First-principles data

Compound; Space group; System; Functional; Remark; Result; lab value
joséite-B (Bi₄Te₂S); -; -; r²SCAN+D3(BJ); -; "elastic stiffness c44 21.51 GPa; Poisson's ratio (Voigt–Reuss–Hill average) 0.270"; -
yavapaiite-type BaZrP₂O₈; -; -; rSCAN; -; theoretical VBM–CBM gap 4.92 eV; -
Ag1 Al4 Ni2 Pt1; Amm2, No. 38; -; r2SCAN; -; mean atomic volume 13.5 Å³/atom; -
B2 CuZn; -; -; r2SCAN; -; "electronic density of states near the Fermi level (within about 0.2 eV) 0.235 states/eV per atom; average Fermi velocity 14.05 10⁵ m/s"; -
Fe1 Li1 Mg1 O3; Imm2, No. 44; +1.5% strain applied along the [001] axis; SCAN; -; maximum spin magnetic moment on a single atom 4.052 μ_B; -
O6 Pd1 Ta2; Cmmm, No. 65; -; r2SCAN; -; "crystal density 8.710 g/cm3; mean NN distance 1.969 Å; a 6.727 Å; b 6.835 Å; length of lattice vector c 9.359 Å"; -
wurtzite GaP; -; sheared by +2.25% between the [11̄00] and [112̄0] axes; PBEsol; doubtful; CBM effective mass 0.32 m0; GaP (F-43m): electron mass = 0.25 m_e (n-type, cyclotron mass, B along [100], pulsed-field cyclotron resonance)
YSc2Pd3; P4/mmm; at 10 GPa; r2SCAN; -; change in cell volume -7.247 %; -
Ga6AlInAs7Sb; Cm; -; PBEsol; -; mean atomic volume 24.2 Å³/atom; -
Hf2 Rh3 Y2; R3̄m, No. 166; -; SevenNet-0 (machine-learned potential); -; E_form -0.74 eV per atom; -
TiZnGa2; P4/mmm; -; HSE06; -; theoretical VBM–CBM gap 0.00 eV; -
Cl2 Hf1 I4 Zr1; C2, No. 5; -1% (001) biaxial strain; optB88-vdW; -; "strain energy E_s 0.815 meV atom⁻¹; mean biaxial stress (tension positive) -0.434 GPa"; -
Cu1 Ni3 Pt1; R3m, No. 160; P = 2.5 GPa; r2SCAN; -; "electronic density of states near the Fermi level (within about 0.2 eV) 0.875 states/eV per atom; spin polarization near the Fermi level -64.53 %; maximum spin magnetic moment on a single atom 0.870 μ_B"; -
Bi1 F6 In1; P3̄, No. 147; -; revPBE0; doubtful: it includes the strain energy of another functional's geometry; ΔE relative to the R3̄ configuration 4.836 meV atom⁻¹; -
K2Cd; P6/mmm; -; r2SCAN; -; "crystal density 2.477 g/cm3; mean NN distance 3.664 Å; a 6.276 Å; length of lattice vector c 3.746 Å; average of the 14 shortest interatomic distances from the Cd site 4.031 Å"; -
C3 N6 Sc1 Y1; Cm, No. 8; -; vdW-DF-cx; doubtful: it includes the strain energy of another functional's geometry; E_form -0.88 eV per atom; -